{"compound": "monoclinic HfO2(-111) bearing 2.3 terminal OH and 2.3 bridging OH per nm² (hydroxylated)", "system": "reaction O-H* + Si3H8 → O-SiH2(SiH3)* + SiH4 (first ligand exchange), slab area 1.31 nm² per cell", "method": "r2SCAN+rVV10", "saddle-point distance R(H···Si) of the bond formed in the reaction [Å]": 2.31, "saddle-point distance R(Si···O) of the bond formed in the reaction [Å]": 1.73, "TS bond length of the scissile O-H bond [Å]": 1.00, "Si-Si distance at the transition state (a bond that the reaction breaks) [Å]": 3.01}